First-principles data

At the r2SCAN meta-GGA level, the Mg-Y compound Mg5Y3 (Cmmm) shows an electronic density of states near the Fermi level (within about 0.4 eV) of 0.764 states/eV per atom.
According to HSE06 hybrid DFT, the W-Mo-Al-Ni compound W2Mo8AlNi (P-1) has an electronic density of states near the Fermi level (within about 0.4 eV) of 0.565 states/eV per atom.
According to TM, a Ta substitutional on Nb (site 2 of 4) in CMoN4Nb4 (P3m1) (1 of 16 replaced) has an electronic density of states near the Fermi level (within about 0.4 eV) of 0.182 states/eV per atom.
At the DFT-LDA level, Cu2InO4 (I41/a) shows an electronic density of states near the Fermi level (within about 0.4 eV) of 0.488 states/eV per atom and a highest spin moment of any atom of 0.001 Bohr magnetons.